Computed values

Q: What does rVV10 give for InGa2SbN4 in P-42m?
A: The electronic DOS in a window of about ±0.2 eV centered on the Fermi energy is 0.165 states/eV per atom.

Q: What does PBE+D3(BJ) give for TlLiOS in P4/nmm (remark: doubtful)?
A: The electronic DOS in a window of about ±0.2 eV centered on the Fermi energy is 0.106 states/eV per atom.

Q: What does TPSS give for Cs2AuCoF6 in Fm-3m (on the lattice of Cs2AgCoF6)?
A: The electronic DOS in a window of about ±0.2 eV centered on the Fermi energy is 0.988 states/eV per atom, the spin polarization ratio near the Fermi energy is -68.42 % and the maximum local spin moment is 2.562 μ_B.

Task: estimate the LAK result for PtCu₃Al in R3m.
Answer: electronic DOS in a window of about ±0.2 eV centered on the Fermi energy 0.365 states/eV per atom

Q: What does DFT (PBE) give for NiZnNI in R3m?
A: The electronic DOS in a window of about ±0.2 eV centered on the Fermi energy is 0.409 states/eV per atom, the Fermi-surface average of vF is 2.763 10⁵ m/s, the spin polarization ratio near the Fermi energy is -40.67 % and the maximum local spin moment is 1.135 μ_B.

Task: estimate the DFT (PBEsol) result for WSnS₄ in Cmmm.
Answer: electronic DOS in a window of about ±0.2 eV centered on the Fermi energy 0.454 states/eV per atom

Task: estimate the RPBE result for K₂AgGaH₆ in Fm-3m (under an applied pressure of 3 GPa).
Answer: electronic DOS in a window of about ±0.2 eV centered on the Fermi energy 0.094 states/eV per atom

Q: What does DFT (PBE) give for manganese(II) sulfide in F-43m (under an applied pressure of 2 GPa)?
A: The electronic DOS in a window of about ±0.2 eV centered on the Fermi energy is 0.474 states/eV per atom, the Fermi-surface average of vF is 2.076 10⁵ m/s, the spin polarization ratio near the Fermi energy is -35.15 %, the maximum local spin moment is 4.294 μ_B and the H − H(NiAs-type) is 59.59 meV atom⁻¹.
As measured, MnS (β, zinc blende, F-43m) at ambient pressure has an ordered moment of 5 μB (for Mn).

Task: estimate the PBE+D3+SOC result for CdSiN2 in P-6m2.
Answer: electronic DOS in a window of about ±0.2 eV centered on the Fermi energy 0.481 states/eV per atom and Fermi-surface average of vF 3.816 10⁵ m/s

Task: estimate the RPBE result for MnFe2Si in Fm-3m.
Answer: electronic DOS in a window of about ±0.2 eV centered on the Fermi energy 0.981 states/eV per atom, Fermi-surface average of vF 1.360 10⁵ m/s, spin polarization ratio near the Fermi energy 97.73 % and maximum local spin moment 2.381 μ_B

Q: What does DFT (r2SCAN) give for CoPtNiAl3 in Amm2?
A: The electronic DOS in a window of about ±0.2 eV centered on the Fermi energy is 0.233 states/eV per atom, the spin polarization ratio near the Fermi energy is 9.03 % and the maximum local spin moment is 1.247 μ_B.

Q: What does vdW-DF-cx give for MnFeCo in I4mm (-2% uniaxial strain along [110]) (remark: doubtful)?
A: The electronic DOS in a window of about ±0.2 eV centered on the Fermi energy is 1.393 states/eV per atom, the Fermi-surface average of vF is 2.757 10⁵ m/s, the spin polarization ratio near the Fermi energy is -20.25 %, the maximum local spin moment is 1.382 μ_B, the elastic strain energy is 3.019 meV atom⁻¹ and the longitudinal stress in uniaxial tension (+) or compression (−) is -4.483 GPa.